Computed values

r2SCAN predicts that Mg at the Pb position in β-PbO₂ (x_Mg = 25%) has an a-axis lattice constant of 4.929 Å, a length of lattice vector c of 3.356 Å, an average distance from the dopant site to its 6 nearest neighbors of 2.094 Å and a change in cell volume per atom of -3.624 %. PET-OMAD-S (machine-learned potential) predicts that Cd2HgSeTe2 (Cm) (remark: without LO-TO splitting) has a top zone-centre optical mode of 175 1/cm.